Computed values

ordered GaTe0.25Se0.75, freestanding sheet / PBE+D3(BJ) (remark: doubtful) / ionization energy: 5.57 eV
Bi3SbTe6 (space group Cm), freestanding sheet, 3-layer / DFT (LDA) / hole mass (harmonic mean over directions): 1.436 m_e